amorphous In-Ga-Zn-O (In:Ga:Zn = 3:1:1), 14 O atoms (those within 4 Å of the defect) at an O vacancy holding one H (charge -1; as H on metal; the missing O was bonded to 2 In and 2 Zn; nearest metals Zn at 1.7 Å, In at 1.9 Å, Zn at 2.2 Å, In at 2.4 Å and Zn at 3.3 Å) by DFT-r2SCAN (remark: not checked against measurements; a learned potential made the glass; it may ionize in a larger cell; metals trap two of the electrons, and in HSE06 such forms are almost never as stable as charge +1; without the cell's charged background, about 0.2 eV higher per unit of positive charge) -> average defect-induced change in the initial-state O 1s binding energy of the same atoms -0.12 eV
amorphous gallium-zinc oxide (5:1 Ga:Zn), 18 O atoms (those within 4 Å of the defect) at an O vacancy with one H 2.9 Å away (charge -1; as H on metal; the missing O was bonded to 3 Ga; the metals nearest to the vacant site are Ga at 1.6 Å, Ga at 1.6 Å, Ga at 2.1 Å, Ga at 3.4 Å and Ga at 3.4 Å) by DFT-r2SCAN (remark: not checked against measurements; a learned potential made the glass; metals trap two of the electrons; without the cell's charged background, about 0.2 eV higher per unit of positive charge) -> average defect-induced change in the initial-state O 1s binding energy of the same atoms -0.08 eV
amorphous indium-gallium oxide (1:5 In:Ga), 13 O atoms (those within 4 Å of the defect) at an O vacancy (charge 0; the missing O was bonded to 3 Ga; nearest metals Ga at 1.4 Å, Ga at 1.8 Å, Ga at 2.2 Å, Ga at 3.4 Å and Ga at 3.4 Å) by DFT-r2SCAN (remark: not checked against measurements; a learned potential made the glass) -> average defect-induced change in the initial-state O 1s binding energy of the same atoms 0.09 eV
amorphous gallium-zinc oxide (1:1 Ga:Zn), 12 O atoms (those within 4 Å of the defect) at an O vacancy (charge 0; the missing O was bonded to 2 Ga and 1 Zn; nearest metals Ga at 1.6 Å, Zn at 1.7 Å, Ga at 2.8 Å, Zn at 3.0 Å and Ga at 3.2 Å) by DFT-r2SCAN (remark: not checked against measurements; a learned potential made the glass) -> average defect-induced change in the initial-state O 1s binding energy of the same atoms -0.13 eV
amorphous In-Zn oxide (In:Zn = 5:1), 12 O atoms (those within 4 Å of the defect) at an O vacancy holding one H (charge -1; as H on metal; the missing O was bonded to 3 In; nearest metals In at 1.9 Å, In at 2.0 Å, In at 3.4 Å, In at 3.5 Å and Zn at 3.5 Å) by DFT-r2SCAN (remark: not checked against measurements; a learned potential made the glass; it may ionize in a larger cell; metals trap two of the electrons, and in HSE06 such forms are almost never as stable as charge +1; without the cell's charged background, about 0.2 eV higher per unit of positive charge) -> average defect-induced change in the initial-state O 1s binding energy of the same atoms -0.14 eV